First-principles data

AgIr5La8 (space group I-4) by r2SCAN → 4d orbital population per Ag atom (occupied states) 9.7, band center ε_4d − EF of occupied Ag states -5.60 eV
Au2Hf3In3 (space group P-62m) by r2SCAN → 5d orbital population per Hf atom (occupied states) 3.1, band center ε_5d − EF of occupied Hf states -2.42 eV, 5d orbital population per Au atom (occupied states) 9.4, band center ε_5d − EF of occupied Au states -5.69 eV, 5s orbital population per In atom (occupied states) 1.1, band center ε_5s − EF of occupied In states -6.05 eV
AuLa2Sn3 (space group Fmmm) by r2SCAN → 5d orbital population per La atom (occupied states) 2.2, band center ε_5d − EF of occupied La states -2.09 eV, 4f orbital population per La atom (occupied states) 0.1, band center ε_4f − EF of occupied La states -1.67 eV, 5d orbital population per Au atom (occupied states) 9.6, band center ε_5d − EF of occupied Au states -5.16 eV
Br6CaKY (space group P-31c) by r2SCAN+rVV10 → 3p orbital population per K atom (occupied states) 6.0, occupied K 3p band centre relative to the VBM -11.56 eV, 4d orbital population per Y atom (occupied states) 1.7, 4p orbital population per Br atom (occupied states) 5.6, occupied Br 4p band centre relative to the VBM -1.03 eV
Ge2NiO8Sr3 (space group P-3m1) by r2SCAN+U → 3d orbital population per Ni atom (occupied states) 8.2, occupied Ni 3d band centre relative to the VBM -2.31 eV, 4s orbital population per Ge atom (occupied states) 0.5, occupied Ge 4s band centre relative to the VBM -6.65 eV, 4p orbital population per Ge atom (occupied states) 1.0, occupied Ge 4p band centre relative to the VBM -3.52 eV
Al2Au3Mg3 (space group P63/mcm) by r2SCAN → 5d orbital population per Au atom (occupied states) 9.7, band center ε_5d − EF of occupied Au states -5.57 eV, 3p orbital population per Al atom (occupied states) 2.8, band center ε_3p − EF of occupied Al states -4.17 eV
La3Ag4Sn2 (space group C2/m) by r2SCAN → 5s orbital population per Sn atom (occupied states) 1.4, band center ε_5s − EF of occupied Sn states -7.31 eV, 5p orbital population per Sn atom (occupied states) 3.2, band center ε_5p − EF of occupied Sn states -1.79 eV
CrN3Th2 (space group Immm) by r2SCAN → 2p orbital population per N atom (occupied states) 4.0, band center ε_2p − EF of occupied N states -3.86 eV
SrMnRhO6 (space group P312) by r2SCAN → 3d orbital population per Mn atom (occupied states) 4.8, occupied Mn 3d band centre relative to the VBM -3.48 eV, 4d orbital population per Rh atom (occupied states) 6.5, occupied Rh 4d band centre relative to the VBM -4.74 eV, 2p orbital population per O atom (occupied states) 4.8, occupied O 2p band centre relative to the VBM -2.98 eV
C10H9ClN2O6 (space group P-1) by r2SCAN+rVV10 → 2p orbital population per N atom (occupied states) 1.8, occupied N 2p band centre relative to the VBM -7.35 eV, 3p orbital population per Cl atom (occupied states) 5.0, occupied Cl 3p band centre relative to the VBM -2.76 eV
CuGePdRh (space group F-43m) by r2SCAN → 4s orbital population per Ge atom (occupied states) 1.4, band center ε_4s − EF of occupied Ge states -10.07 eV, 4p orbital population per Ge atom (occupied states) 2.8, band center ε_4p − EF of occupied Ge states -4.88 eV
AgCa2Ga2 (space group P4/mbm) by r2SCAN → 4d orbital population per Ag atom (occupied states) 9.8, band center ε_4d − EF of occupied Ag states -4.79 eV, 4s orbital population per Ga atom (occupied states) 1.5, band center ε_4s − EF of occupied Ga states -5.96 eV, 4p orbital population per Ga atom (occupied states) 2.9, band center ε_4p − EF of occupied Ga states -1.69 eV
Al2AuMg3Y3 (space group P-62m) by r2SCAN → 4d orbital population per Y atom (occupied states) 2.2, band center ε_4d − EF of occupied Y states -1.47 eV, 5d orbital population per Au atom (occupied states) 9.7, band center ε_5d − EF of occupied Au states -4.96 eV, 3p orbital population per Al atom (occupied states) 2.9, band center ε_3p − EF of occupied Al states -1.46 eV
C8H8Cu2N8 (space group P21/c) by r2SCAN+rVV10 → 1s orbital population per H atom (occupied states) 0.6, occupied H 1s band centre relative to the VBM -7.67 eV
CoGa3 (space group Pnma) by r2SCAN → 3d orbital population per Co atom (occupied states) 8.0, band center ε_3d − EF of occupied Co states -1.89 eV, 4s orbital population per Ga atom (occupied states) 1.1, band center ε_4s − EF of occupied Ga states -6.56 eV, 4p orbital population per Ga atom (occupied states) 2.1, band center ε_4p − EF of occupied Ga states -4.37 eV
Sc3TaO7 (space group Cmcm) by r2SCAN → 3d orbital population per Sc atom (occupied states) 1.1, occupied Sc 3d band centre relative to the VBM -2.72 eV, 5d orbital population per Ta atom (occupied states) 2.3, occupied Ta 5d band centre relative to the VBM -4.48 eV, 2p orbital population per O atom (occupied states) 5.0, occupied O 2p band centre relative to the VBM -2.48 eV